Within r2SCAN-D4/SMD//B3LYP-D4, the breaking of the Si-N bond by F⁻(aq) in silicon nitride modeled as the cluster Si(NHSiH3)F2-NHSiH3 (3 further explicit waters, etchant at 1 mol/L, associative path) (remark: this method missed its lab check) is found to have a ΔG(INT3, adduct) vs. separated reactants at 25 °C of -0.3 kJ mol⁻¹, a free energy of the Si–N bond-breaking transition state TS4 relative to the isolated reactants at 25 °C of 4.7 kJ mol⁻¹ and a ΔG of the product complex vs. separated reactants (25 °C) of -38.9 kJ mol⁻¹. the NiSi(010) slab with one Cu atom substituted at the Si site 3.3 Å below its Ni/Si-terminated surface (axes b < a < c) was studied in BEEF-vdW on rescaled rev-vdW-DF2 geometries (remark: the same calculation in rev-vdW-DF2 missed its lab check on pure metals), where its substitution energy of Cu for Si relative to bulk Cu and bulk Si equals 1.08 eV and its ΔE_seg (this site minus the equivalent site at 5.0 Å depth) equals -0.10 eV. Within r²SCAN, N on O's site next to Si on In's site in bixbyite In2O3 (Ia-3) (charge 0, C1 symmetry, local vibrational mode: the 5th highest of 7 found about its light atoms) (remark: its lab check passed, but had no case like this; the structure may be metastable in r2SCAN) is found to have a ν_harm of 666 cm^-1, a harmonic frequency ω with nitrogen-15 substituted for the defect's nitrogen-14 atom of 665 cm^-1 and a wavenumber ν̃ in the harmonic approximation (Si-30 replacing Si-28 on the defect's Si site) of 662 cm^-1. Within scalar-relativistic LDA, an isolated neutral N–Sn atom pair (lowest electronic state found, head-on collision, by centre-of-mass energy) (remark: not checked against measurements) is found to have a r_min at 1000 eV of 0.4475 Å and a r_min at 3000 eV of 0.2867 Å. Within r²SCAN, Al on In's site at the I2 stacking fault on (0001) in InN (#186) (charge 0) is found to have a net atomic charge of Al from Bader analysis, site nearest the fault plane of 2.48 e, a nearest-neighbour distance of Al at the site closest to the fault plane of 1.939 Å, a Bader charge on Al in the bulk-like region far from the fault of 2.48 e, a distance between Al and its closest neighboring atom, far from the fault of 1.934 Å and a relaxation volume Ω_rel in the bulk-like region distant from the fault of -12.3 Å³. Within transition-state theory on optB88-vdW//r2SCAN+rVV10, tetrakis(dimethylamido)hafnium adsorbed on a full inhibitor layer of pyridine (bound by pyridine → C5H4N* + ½ H2; 4.7 per nm²) on bare (110) face of tungsten (1.48 nm² cell) (remark: not checked against measurements; with estimated vibrations) is found to have a log10 of the rate coefficient for molecular desorption in s⁻¹ at 150 °C of 10.4 and a log10 of the rate coefficient for molecular desorption in s⁻¹ at 250 °C of 12.0. Interstitial B in TiN (Fm-3m) (most stable site, B taken from B2H6 with release of H2) was studied in PBEsol on rescaled r2SCAN geometries (remark: not checked against measurements), where its solution energy without ZPE correction equals 4.76 eV and its dissolution energy with r2SCAN zero-point correction equals 4.45 eV. Within r2SCAN on HSE06 geometries, oxygen at an interstitial site next to a substitutional aluminum impurity at the silicon site in beta-N4Si3 (charge +1, spin 1, about C1 symmetry, nucleus: N with 2 Si at 1.77 to 1.78 Å and 1 Al at 1.88 Å, with the most spin) is found to have an e²Qq/h (¹⁴N) of 2.74 MHz and a Voronoi atomic spin population ρ of 0.556 electrons.